Calculated properties

Within HSE06 on r²SCAN geometries, a Ga atom (bonded to 4 O; 3.20 Å from the defect) at an O vacancy holding two H (charge 0; as two H on metals; the missing O was bonded to 2 In, 1 Ga and 1 Zn; nearest metals Zn at 2.0 Å, Ga at 2.4 Å, In at 2.5 Å, In at 2.5 Å and Ga at 3.3 Å) in underdense amorphous InGaZnO$_{4}$ of density 4.75 g/cm³ (remark: such values missed their lab check; a learned potential made the glass) is found to have a ⁷¹Ga quadrupolar coupling constant C_Q of -19.7 MHz.
Within DFT-r2SCAN, a Ga atom (bonded to 4 O; 3.67 Å from the defect) at an O vacancy (charge 0; the missing O was bonded to 2 In and 2 Zn; nearest metals In at 1.6 Å, Zn at 1.8 Å, Zn at 2.1 Å, In at 2.3 Å and Ga at 3.7 Å) in amorphous mixed oxide of indium, gallium and zinc in the atomic proportions 5:1:6 (remark: such values missed their lab check; a learned potential made the glass) is found to have a ⁷¹Ga quadrupolar coupling constant C_Q of 32.4 MHz and a quadrupolar asymmetry of 0.02.
A Ga atom (neighbours O at 1.78, 1.84, 1.85 and 1.86 Å; nearest metal Ga at 2.80 Å; 2.35 Å from the defect) at an O vacancy (charge +2; the missing O was bonded to 3 Ga; nearest metals Ga at 2.2 Å, Ga at 2.4 Å, Ga at 2.7 Å, Ga at 3.4 Å and Ga at 3.5 Å) in glassy Ga$_{2}$O$_{3}$ was studied in LAK on r²SCAN geometries (remark: such values missed their lab check; a learned potential made the glass; the sign means little, as η is near 1), where its ⁷¹Ga quadrupolar coupling constant C_Q equals 18.7 MHz and its quadrupolar asymmetry equals 0.90.
A Ga atom (bonded to 4 O; 2.47 Å from the defect) at an O vacancy holding two H (charge +2; as one H on metal and a hydroxyl; the missing O was bonded to 2 In, 1 Ga and 1 Zn; nearest metals Ga at 1.7 Å, In at 2.2 Å, Zn at 2.6 Å, In at 2.7 Å and Ga at 3.7 Å) in amorphous mixed oxide of indium, gallium and zinc in the atomic proportions 1:3:2 was studied in LAK on r²SCAN geometries (remark: such values missed their lab check; a learned potential made the glass), where its ⁷¹Ga quadrupolar coupling constant C_Q equals 37.5 MHz.
Within r²SCAN with semicore states, a Ga atom (bonded to 4 O at 1.85 to 1.89 Å) in amorphous In-Ga-Zn oxide (In:Ga:Zn = 2:2:1) (defect-free, quenched sample 7) (remark: such values missed their lab check; a learned potential made the glass) is found to have a ⁷¹Ga quadrupolar coupling constant C_Q of 27.9 MHz.
A Ga atom (bonded to 4 O; 2.47 Å from the defect) at an O vacancy holding two H (charge 0; as two H on metals; the missing O was bonded to 1 In, 1 Ga and 2 Zn; nearest metals In at 1.9 Å, Ga at 2.0 Å, Zn at 2.1 Å, Zn at 2.2 Å and Zn at 3.6 Å) in amorphous mixed oxide of indium, gallium and zinc in the atomic proportions 2:1:1 was studied in LAK on r²SCAN geometries (remark: such values missed their lab check; a learned potential made the glass), where its ⁷¹Ga quadrupolar coupling constant C_Q equals 13.3 MHz.
Within DFT-r2SCAN, a Ga atom (neighbours O at 1.81, 1.82 and 1.88 Å; H at 1.66 Å; nearest metal Ga at 3.01 Å; 1.66 Å from the defect) at an O vacancy holding two H (charge +2; as one H on metal and a hydroxyl; the missing O was bonded to 2 In and 1 Ga; nearest metals Ga at 1.9 Å, In at 2.3 Å, In at 2.3 Å, Ga at 3.6 Å and In at 3.7 Å) in amorphous In-Ga-O with In:Ga = 1:1 (remark: such values missed their lab check; a learned potential made the glass) is found to have a ⁷¹Ga quadrupolar coupling constant C_Q of -15.5 MHz and a quadrupolar asymmetry of 0.50.
A Ga atom (bonded to 4 O; 2.36 Å from the defect) at an O vacancy holding one H (charge -1; as H on metal; the missing O was bonded to 3 Ga; nearest metals Ga at 1.8 Å, Ga at 2.4 Å, Ga at 2.5 Å, Ga at 2.6 Å and Zn at 3.0 Å) in amorphous Ga-Zn-O with Ga:Zn = 2:1 was studied in DFT-r2SCAN (remark: such values missed their lab check; a learned potential made the glass; metals trap two of the electrons, and in HSE06 such forms are almost never as stable as charge +1), where its ⁷¹Ga quadrupolar coupling constant C_Q equals 27.3 MHz and its quadrupolar asymmetry equals 0.20.
Within HSE06 on r²SCAN geometries, a Ga atom (bonded to 4 O at 1.82 to 1.92 Å) in amorphous In-Ga-Zn oxide (In:Ga:Zn = 1:1:4) (defect-free, quenched sample 3) (remark: such values missed their lab check; a learned potential made the glass) is found to have a ⁷¹Ga quadrupolar coupling constant C_Q of -17.1 MHz.
A Ga atom (bonded to 4 O; 3.84 Å from the defect) at interstitial H (charge -1; as H on metal; nearest metals Zn at 1.6 Å, In at 1.9 Å, Ga at 2.8 Å, In at 2.9 Å and In at 2.9 Å) in amorphous In-Ga-Zn oxide (In:Ga:Zn = 1:2:1) was studied in LAK on r²SCAN geometries (remark: such values missed their lab check; a learned potential made the glass; usually not the lowest form at this charge), where its ⁷¹Ga quadrupolar coupling constant C_Q equals 18.3 MHz.
A Ga atom (bonded to 5 O at 1.86 to 2.27 Å) in amorphous In-Ga-O with In:Ga = 2:1 (quenched structure 2, no defects) was studied in HSE06 on r²SCAN geometries (remark: such values missed their lab check; a learned potential made the glass), where its ⁷¹Ga quadrupolar coupling constant C_Q equals -16.0 MHz.
A Ga atom (bonded to 4 O; 2.91 Å from the defect) at interstitial H (charge +1; as a hydroxyl; nearest metals In at 2.5 Å, In at 2.6 Å, Zn at 2.7 Å, In at 2.8 Å and Zn at 2.8 Å) in amorphous mixed oxide of indium, gallium and zinc in the atomic proportions 1:1:2 was studied in DFT-r2SCAN (remark: such values missed their lab check; a learned potential made the glass; the sign means little, as η is near 1), where its ⁷¹Ga quadrupolar coupling constant C_Q equals 13.1 MHz and its quadrupolar asymmetry equals 0.90.